Computed values

formula; symmetry; case; theory; remark; result; expt.
Sn2GeSiO8; Cmm2; +3% biaxial strain in the (010) plane; rigid-ion Morse (force field); -; wavenumber of the lowest-lying optical phonon at the Brillouin zone centre (negative if imaginary) -69.25 1/cm; -
NiTi₂; Fm-3m, No. 225; -; RPBE; -; compression modulus 119 GPa; -
TaWC₂; P4/mmm, No. 123; -; DFT-PBE; -; "length of lattice vector a 3.128 Å; lattice parameter c 4.440 Å; ρ 14.86 g cm⁻³; mean nearest-neighbour distance 2.212 Å"; -
LiTaS₃; R3c, No. 161; -; DFT (r2SCAN); -; E_f -1.17 eV atom⁻¹; -
AuBiCl₄; Cmmm, No. 65; under an applied pressure of 3 GPa; PBE+D3(BJ); -; "longest Au bond length in the first coordination shell 2.599 Å; ΔV/V -8.272 %"; -
SbNb2BiO10; Pm; -; DFT (r2SCAN); doubtful; density of states N(E) averaged over approximately EF ± 0.4 eV 0.153 states/eV per atom; -
Fe₂IrPt₃Ni₂; Pmmm, No. 47; -; DFT-PBEsol; -; "density of states N(E) averaged over approximately EF ± 0.2 eV 0.875 states/eV per atom; spin polarization P close to the Fermi level -17.71 %; largest on-site spin moment 3.016 μ_B"; -
platinum(IV) sulfide; Pnnm, No. 58; -; revPBE; -; calculated Eg 0.00 eV; PtS2 (P-3m1): band gap = 0.95 eV